Computed values

We ran PBE0@PBE on a freestanding sheet of AuBr and found that its E_vac − E_VBM is 6.45 eV.
We ran PBE0@PBE on Na₂AlBZrO₆ [#160] and found that its computed energy gap is 5.38 eV.